Simulation summary

* otherwise Cl-covered Ge(001)-2×1, reaction SnCl4(g) → SnCl3* + Cl* (dissociative adsorption) at the two atoms of one dimer (bare Ge and bare Ge), 2.56 nm² cell: rev-vdW-DF2//r2SCAN+rVV10 (remark: r2SCAN+rVV10 missed its lab check on barriers) energy barrier measured from the adsorbed state 0.19 eV, TS energy vs. separated reactants -0.45 eV, backward barrier from an intermediate 1.11 eV, energetic span of the reaction path (largest rise from any state to a later one) 0.19 eV
* (101) α-cristobalite SiO2 bearing 4.9 Si-H bonds per nm², etch step (*O)3SiH + HF(g) + H2O(g) → (*O)2SiHF + *OH + H2O(g) (HF breaking the Si-O back bond, with H2O as the proton's relay), cell area 1.63 nm²: rev-vdW-DF2//r2SCAN+rVV10 (remark: r2SCAN+rVV10 missed its lab check on barriers) activation energy E_a with respect to the adsorbed reactant state 0.78 eV, E_TS (relative to separated reactants) 0.02 eV, transition-state energy relative to the adsorbed products 0.37 eV
* β-Si3N4(0001) terminated with 6.0 NH2 and 6.0 NH groups per nm², reaction N-SiCl3* + NH2 → N-SiCl2(NH2)* + Cl (ligand's substitution by a radical; following N-H* + SiCl4 → N-SiCl3* + HCl; the grafted Si is bonded to one NH of the surface), 1.50 nm² supercell: r2SCAN+rVV10 (remark: not checked against measurements) reaction barrier referenced to the starting point of the path 0.35 eV, TS energy vs. separated reactants 0.01 eV, barrier for the back reaction of the adsorbed products 1.26 eV, overall energy barrier including desorption (largest rise from any state to a later one) 1.41 eV
* Co(0001) with a terrace F density of 4.8 per nm², etch step *CoF + *F → CoF2(g) (the Co is an adatom, and takes F from the terrace), 0.84 nm² supercell: RPBE//r2SCAN+rVV10 (remark: not checked against measurements) activation energy referenced to the starting configuration of the path 0.36 eV, E_TS − E_products(ads) 0.38 eV
* OH-covered bixbyite In2O3(111), bridging OH site density 3.4 per nm², reaction O-H* + GaMe3 → O-GaMe2* + CH4 (first ligand exchange), 1.78 nm² supercell: HSE06-D3(BJ)//r2SCAN+rVV10 (remark: r2SCAN+rVV10 missed its lab check on barriers; a higher saddle may lie on the way) energy barrier measured from the adsorbed state 1.05 eV, TS energy vs. separated reactants -0.51 eV, backward barrier from an intermediate 1.63 eV, overall energy barrier including desorption (largest rise from any state to a later one) 1.05 eV
* otherwise adsorbate-free GaSb(110) surface, reaction H* + H* → H2(g) (recombinative desorption) at two bonded surface atoms (Ga-H and Sb-H), 1.58 nm² supercell: HSE06-D3(BJ)//r2SCAN+rVV10 (remark: r2SCAN+rVV10 missed its lab check on barriers) activation energy 1.22 eV, barrier for the back reaction of the adsorbed products 1.29 eV
* amorphous InGaZnO4 with 6.9 OH per nm², reaction O-H* + GaMe3 → O-GaMe2* + CH4 (first ligand exchange), 1.16 nm² cell: rev-vdW-DF2//r2SCAN+rVV10 (remark: r2SCAN+rVV10 missed its lab check on barriers; one patch of a glass that a learned potential made) reaction barrier with respect to the adsorbed initial state 0.56 eV, energy of the transition state with respect to the infinitely separated reactants -0.53 eV, transition-state energy relative to the adsorbed products 1.62 eV
* hydroxylated monoclinic HfO2(001), with 7.6 bridging OH per nm², reaction O-H* + SiH3(NiPr2) → O-SiH3* + HNiPr2 (first ligand exchange), 1.06 nm² cell: rev-vdW-DF2//r2SCAN+rVV10 (remark: r2SCAN+rVV10 missed its lab check on barriers; other bonds change too) ΔE‡ from an intermediate 0.32 eV, energy of the transition state with respect to the infinitely separated reactants -0.80 eV, transition-state energy relative to the adsorbed products 0.58 eV, overall energy barrier including desorption (largest rise from any state to a subsequent one) 0.65 eV
* bare m-WO3(001) surface, etch step SOCl2(g) → 2 Cl (each on 1 W) + SO (on 1 O) (SOCl2 breaking its S-Cl bond), 1.08 nm² supercell: ωB97M-V//r2SCAN+rVV10 (remark: not checked against measurements) energy barrier from the adsorbed state 0.74 eV, E_TS relative to the separated reactants 0.08 eV, E_a,rev 0.53 eV, effective barrier, defined as the largest rise from any state to a later state 0.74 eV
* H-saturated Si(001)-(2×1) surface, reaction GaCH3(g) + H* → GaH(CH3)* (insertion in a surface bond) at a surface Ge atom next to Ge, cell area 2.36 nm²: RPBE//r2SCAN+rVV10 (remark: not checked against measurements) reaction barrier with respect to the adsorbed initial state 0.81 eV, energy of the transition state with respect to the infinitely separated reactants 0.78 eV, reverse barrier height 1.63 eV
* clean Ir(111), reaction MoCl5 → MoCl4* + Cl* (dissociative adsorption), 1.02 nm² supercell: rev-vdW-DF2//r2SCAN+rVV10 (remark: r2SCAN+rVV10 missed its lab check on barriers) energy barrier measured from the adsorbed state 0.15 eV, TS energy vs. separated reactants -3.32 eV, reverse reaction barrier 0.28 eV
* otherwise clean GaN(10-10) containing one Sc in the nearest equivalent top site not bonded to the site, reaction H* + H* → H2(g) (recombinative desorption) at two bonded surface atoms (Ga-H and N-H), 1.32 nm² supercell: r2SCAN+rVV10 (remark: this method missed its lab check on barriers) activation energy 2.46 eV, barrier for the back reaction of the adsorbed products 0.76 eV
* clean Cu(111), reaction Ti(NMe2)3* → Ti(NMe2)2* + NMe2* (further dissociation; following Ti(NMe2)4 → Ti(NMe2)3* + NMe2*; the grafted Ti is bonded to three Cu of the surface), 0.88 nm² supercell: r2SCAN+rVV10 (remark: not checked against measurements; a structure isn't fully relaxed; the saddle may be that of another motion) activation energy 1.52 eV, reverse reaction barrier 0.11 eV
* InP(110) clean surface, reaction Ga(C2H5)3(g) → Ga(C2H5)2* + C2H5* (dissociative adsorption; Ga(C2H5)2 goes to the P atom and C2H5 to the In atom) at two top atoms that face each other across a trough (bare In and bare P), 1.47 nm² supercell: r2SCAN+rVV10 (remark: this method missed its lab check on barriers) energy barrier measured from the adsorbed state 0.10 eV, TS energy vs. separated reactants -1.46 eV, reverse reaction barrier 0.05 eV, energetic span of the reaction path (largest rise from any state to a later one) 0.10 eV
* ZnSnO3 (amorphous), reaction Sn-O + NH3 → Sn-NH2 + H-O of one molecule with one Sn-O bond, at a representative 2.06 Å Sn–O bond, with the attacked Sn coordinated by 6 O, and the leaving O by 2 Zn and 2 Sn at 91°, 98° and 104° to that bond: r2SCAN+rVV10 (remark: barely checked against measurements; a learned potential made the glass; other bonds change too; probably about 0.2 eV too low, to judge by coupled cluster on molecules; the search is unsure in glasses with a metal; includes the molecule's move from another atom, where it may react more easily; the attacked bond doesn't fully break) activation energy relative to the molecule's lowest-energy state next to the bond 0.71 eV
* NiF2(110), ligand transfer F* + AlCl(CH3)2 → Cl* + AlF(CH3)2, which hands Cl to a top Ni atom (originally bonded to 5 F), 1.20 nm² supercell: r2SCAN+rVV10 (remark: this method missed its lab check on barriers; no saddle was found; the ligand ends on another atom) energy barrier from the adsorbed state 1.78 eV
* GaAs(110) clean surface, reaction Sb(CH3)3(g) → Sb(CH3)2* + CH3* (dissociative adsorption; Sb(CH3)2 goes to the As atom and CH3 to the Ga atom) at two bonded surface atoms (bare Ga and bare As), 1.35 nm² supercell: rev-vdW-DF2//r2SCAN+rVV10 (remark: r2SCAN+rVV10 missed its lab check on barriers; a higher saddle may lie on the way) energy barrier measured from the adsorbed state 1.72 eV, TS energy vs. separated reactants 0.81 eV, reverse reaction barrier 1.96 eV
* hexagonal La2O3(0001) hydroxylated to 10.0 OH/nm², reaction O-AlCl2* + H2O → O-AlCl(OH)* + HCl (co-reactant's ligand exchange; following O-H* + AlCl3 → O-AlCl2* + HCl; the grafted Al is bonded to one O and one OH of the surface), 1.20 nm² supercell: r2SCAN+rVV10 (remark: this method missed its lab check on barriers; other bonds change too; the barrier may be largely the molecule's release from another site; the products lie above the transition state; the saddle covers only part of the step; the saddle may be that of another motion) energy barrier measured from the adsorbed state 0.94 eV, TS energy vs. separated reactants 0.04 eV, overall energy barrier including desorption (largest rise from any state to a later one) 1.91 eV
* diamond(111), with one H on each top C atom, etch step (*C)3CH + H(g) → (*C)2CH2 + *C• (H• breaking the C-C back bond), 0.88 nm² cell: RPBE//r2SCAN+rVV10 (remark: r2SCAN+rVV10 missed its lab check on barriers; a lower path may exist; semilocal DFT tends to lower or remove radicals' barriers) activation energy E_a with respect to the adsorbed reactant state 2.15 eV, E_TS (relative to separated reactants) 2.22 eV, activation energy of the reverse reaction 0.45 eV, overall E_a (max. rise from any state to a later state) 2.22 eV
* bare Si(100), with buckled dimers (p(2×2)), reaction SiH2Cl2 → SiH2Cl* + Cl* (dissociative adsorption), 1.18 nm² cell: HSE06-D3(BJ)//r2SCAN+rVV10 (remark: r2SCAN+rVV10 missed its lab check on barriers; a barrierless path may exist) reaction barrier with respect to the adsorbed initial state 0.05 eV, energy of the transition state with respect to the infinitely separated reactants -0.54 eV, reverse barrier height 1.96 eV, overall reaction barrier, taken as the largest uphill energy difference from any earlier to any later state 0.05 eV
* bare (010) surface of β-Ga2O3, ligand transfer O* + NbCl5 → O-NbCl4* + Cl*, which hands Cl to a top Ga atom (originally bonded to 3 O), 1.37 nm² supercell: HSE06-D3(BJ)//r2SCAN+rVV10 (remark: not checked against measurements; a barrierless path may exist; a higher saddle may lie on the way; the surface is metastable, as it has a lower form) energy barrier from the adsorbed state 0.01 eV, E_TS relative to the separated reactants -3.74 eV
* wurtzite ZnO(0001) with a bridging hydroxyl coverage of 5.6 OH/nm², reaction OH* + HCOOH → O2CH* + H2O (surface group's replacement), 1.08 nm² supercell: r2SCAN+rVV10 (remark: not checked against measurements; no saddle was found; the polar slab has an unscreened field; the product isn't quite the equation's) reaction barrier referenced to the starting point of the path 0.00 eV, overall energy barrier including desorption (largest rise from any state to a later one) 1.17 eV
* bare TiO2(101) in the anatase structure, reaction Ti(NMe2)3* → Ti(NMe2)2* + NMe2* (further dissociation; following Ti(NMe2)4 → Ti(NMe2)3* + NMe2*; the grafted Ti is bonded to three O of the surface), cell area 1.16 nm²: RPBE//r2SCAN+rVV10 (remark: not checked against measurements) activation energy 1.52 eV, reverse barrier height 0.23 eV
* otherwise H-covered 3C-SiC(001)-2×1, reaction H(g) + NH2* → NH* + H2(g) (abstraction by a radical) at a surface Si atom, a neighbouring Si bears H, 1.52 nm² cell: r2SCAN+rVV10 (remark: this method missed its lab check on barriers; an electron probably moves on adsorption; the surface has already gained unpaired spins) energy barrier measured from the adsorbed state 1.09 eV